TlIn7P8 (P3m1, trigonal)
functional: r2SCAN+rVV10
magnetic moment: 0.0 μB per atom

Cs2LiPO4 (F-43m, cubic)
functional: r2SCAN
magnetic moment: 0.0 μB per atom

Pd5Bi2Te2 (P-6m2, hexagonal)
functional: r2SCAN+rVV10
magnetic moment: 0.0 μB per atom

La2Pd3Hg5 (Ibam, orthorhombic)
functional: r2SCAN
magnetic moment: 0.0 μB per atom

Zr2Cu2As3 (R-3m)
functional: r2SCAN
magnetic moment: 0.0 μB per atom

Co3As2O6 (Pbam)
functional: r2SCAN+U
magnetic moment: 0.0 μB per atom

Ni20GaSn2B6 (Fm-3m, cubic)
functional: r2SCAN
magnetic moment: 0.0 μB per atom

CoNi2Ir5 (P-4m2, tetragonal)
functional: r2SCAN
magnetic moment: 0.0 μB per atom

Pt8Zr33N30 (P-1, triclinic)
functional: r2SCAN
magnetic moment: 0.0 μB per atom

NiPt (R-3m)
functional: r2SCAN
magnetic moment: 0.6 μB per atom
measured: NiPt (disordered, Fm-3m): saturation moment per atom = 0.25 μB (disordered, vibrating sample magnetometer)

NbWC2 (P63/mmc, hexagonal)
functional: r2SCAN
magnetic moment: 0.0 μB per atom

Cu14Hg3Si7Se24 (P1)
functional: r2SCANh
magnetic moment: 0.0 μB per atom